Crystal	Symmetry	Theory	Remark	Energy of mixing from SrCu and SrPd in the R-3m structure [meV/atom]
PdCu3Sr4	Pm	r2SCAN meta-GGA	doubtful: it includes the strain energy of another functional's geometry	-37.32